Calculated properties

Calculations on SnKP (P63/mmc) (at the lattice parameters of KZnP) with LDA yield a calculated bandgap of 0.00 eV.
With GGA-PBE, we obtain for AlIn3As4 (P-4m2) a calculated bandgap of 0.00 eV.